Computed values

Task: estimate the RPBE ΔSCF on r2SCAN+rVV10 geometries result for an O atom (bonded to Mo) of intact adsorbed MoO2Cl2 on clean RuAl(110) (1.00 nm⁻² coverage) (remark: not checked against measurements; partly dissociated, with a bond stretched by over 18%; at best metastable, as a reacted form is lower).
Answer: O 1s XPS chemical shift referenced to O bonded to Mo in the free MoO₂Cl₂ molecule after addition of the adsorbate-free surface's work function -3.64 eV

Task: estimate the r2SCAN-D4//PBE0-D3(BJ) result for the gas-phase reaction V(tBu)4 → VH(tBu)3 + Me2C=CH2 (remark: not checked against measurements).
Answer: one-step enthalpy of the transition state relative to the reactants at 298 K 136.6 kJ/mol

Q: What does optB88-vdW//rev-vdW-DF2 give for the reaction CH2C* → CHC* + H* on Ru(10-11) (remark: not checked against measurements)?
A: The ΔE_rxn (species adsorbed separately) is -0.20 eV.

Q: What does binary-encounter-Bethe (BEB) theory on Hartree-Fock orbitals with an ωB97M-V threshold give for gaseous TiH3Cl (name: chlorotrihydridotitanium) (remark: not checked against measurements; Hartree-Fock's electronic state may differ from DFT's)?
A: The Maxwellian EII rate coefficient at kT_e = 2 eV is 1.4e-16 m³/s, the Maxwellian EII rate coefficient at kT_e = 3 eV is 1.5e-15 m³/s, the Maxwellian EII rate coefficient at kT_e = 5 eV is 1.1e-14 m³/s and the Maxwellian EII rate coefficient at kT_e = 10 eV is 5.8e-14 m³/s.